Task: estimate the revPBE result for orthorhombic Fe3PdPt3Ni5 intermetallic [#47].
Answer: magnetic moment 1.15 μB per atom